{"formula": "MoN", "sg": "Pnma, no. 62", "case": "P at a vacancy trap on the Mo sublattice", "xc": "RPBE on rescaled r2SCAN geometries", "remark": "not checked against measurements; the small cell strains the interstitial, raising its energy", "log10 of the vacancies per host atom needed to trap half of the P (100 °C)": -20.9, "log10 of the vacancies per host atom needed to trap half of the P (400 °C)": -11.7, "log10 of the vacancies per host atom needed to trap half of the P (800 °C)": -7.4}